At the ωB97M-V//ωB97X-D3(BJ) level, gaseous SnH3(OH) (name: trihydrido(hydroxo)tin) shows a O 2p share of the orbital emptied by vertical ionization of 69 %, a H 1s share of the orbital emptied by vertical ionization of 25 %, a Sn 5p share of the orbital emptied by vertical ionization of 4 % and a root-mean-square radius of the orbital emptied by vertical ionization of 1.7 Å.
According to HSE06-D3(BJ)//r2SCAN+rVV10, the reaction C4H12NSi* + H2O → C4H13NOSi + H* at a full inhibitor layer of bis(dimethylamino)dimethylsilane (bound by SiMe2(NMe2)2 + H* → SiC4H12N* + C2H7N; 3.1 per nm²) on non-crystalline Ta$_2$O$_5$ with 4.7 surface OH groups per square nanometer (1.27 nm² cell) (remark: r2SCAN+rVV10 missed its lab check on layers' densities and losses; a higher saddle may lie on the way; one patch of a glass that a learned potential made; the slab has a lower form) has an activation barrier (from the adsorbed state) of 1.68 eV and a transition-state energy (relative to the separated reactants) of 1.03 eV.
At the r2SCAN+rVV10//rev-vdW-DF2 level, ligand loss from Ta(N(CH$_3$)$_2$)3* to give Ta(N(CH$_3$)$_2$)2* and N(CH$_3$)$_2$* on aluminum-terminated Al$_3$Ta(110) (remark: this method puts whole depositions too far uphill) shows a reaction energy (each species adsorbed separately) of -0.06 eV.
At the PBE0-D3(BJ) level, the gas-phase reaction In(mmp) → In + mmp (mmp: 1-methoxy-2-methyl-2-propoxo) shows a shortest In-O distance to the leaving ligand in the reactant of 2.062 Å, a longest In-O distance to the leaving ligand in the reactant of 2.626 Å, a total Wiberg-Mayer bond order to the leaving ligand of 0.92, a Bader charge on the leaving ligand in the reactant of -0.71 e and an electronic dissociation energy to unrelaxed fragments of 387 kJ/mol.
According to r2SCAN+rVV10//rev-vdW-DF2, the reaction Al(CH3CH(CH2)CH3)3* → Al(CH3CH(CH2)CH3)2* + CH3CH(CH2)CH3* on Al-terminated θ-CuAl2(001) precovered with 1.1 acac per nm² (1.83 nm² cell, acac: acetylacetonate) (remark: the same calculation in rev-vdW-DF2 missed its lab check on clean surfaces' barriers; the barrier may be too high, as the path starts above the reactants' lowest state; the layer rearranges into a higher form than its reference, and a lower one may exist) has an energy of the transition state relative to the gas-phase reactant of -1.05 eV.
According to PBEsol, the Σ43 (761)[-111] symmetric tilt grain boundary in bcc Nb (remark: not checked against measurements) has a work of separation of 4.07 J/m².
According to r2SCAN+rVV10, SiCl$_4$ on the bare (001) surface of anatase TiO$_2$ (coverage 0.78 per nm², reacted: split into SiCl3 (on O and Ti) and Cl (on Ti), 1 Si-Cl bond opened) (remark: not checked against measurements; the real surface's reconstruction is left out; other products may be lower) has a reactive adsorption energy from the gas (negative if exothermic) of -2.78 eV.
At the r2SCAN+rVV10 level, the removal of one surface atom as AgBr(g) on initially unpassivated silver (100) surface with bromine adsorbed to an areal density of 3.0 atoms/nm² (1.33 nm² cell) (remark: not checked against measurements; an upper bound) shows a removal energy (at the easiest site found, with any ligands taken from the surface) of 3.90 eV.